non-crystalline TiO$_{2}$ with 4.1 surface OH groups per square nanometer, reaction C6H11O* + H* → C6H12O at a full inhibitor layer of 3-hexyne (bound by hexyne + H* → C6H11*; 2.7 per nm²), 1.46 nm² cell; transition-state theory on r2SCAN+rVV10 (remark: this method missed its lab check on layers' densities and losses; one patch of a glass that a learned potential made; the loss may only thin the layer); log10 of the net rate per site in s⁻¹ at 150 °C, ignoring competing reactions -4.7; log10 of the net rate per site in s⁻¹ at 250 °C, ignoring competing reactions -0.1; log10 of the net rate per site in s⁻¹ at 350 °C, ignoring competing reactions 3.0; log10 of the net rate per site in s⁻¹ at 450 °C, ignoring competing reactions 5.2
monoclinic ordered Hf$_{0.5}$Zr$_{0.5}$O$_{2}$ (space group #7), Ag on the Hf site, an ordered alloy, in its lowest form at each charge; hybrid DFT (HSE06) (remark: not checked against measurements); lowest eigenvalue of the elastic dipole tensor in charge state -1, with the Fermi level at the VBM (positive for lattice expansion) -5.1 eV; intermediate principal value of the elastic dipole tensor (positive = expansive) for charge state -1, Fermi level at the VBM 0.2 eV; most positive principal value of the elastic dipole tensor for charge state -1, Fermi level pinned at the VBM (positive for an expansive defect) 10.4 eV